Computed values

When the 193Ir Mössbauer effect in Cr₄RuIr (#216) is calculated with r²SCAN, the δIS (Ir, rel. to Ir metal) is 0.65 mm/s and the quadrupolar splitting for Ir is 0.00 mm/s.

When the 193Ir Mössbauer effect in MgIrPdZn (#216) is calculated with r²SCAN, the δIS (Ir, rel. to Ir metal) is -0.86 mm/s and the quadrupolar splitting for Ir is 0.00 mm/s.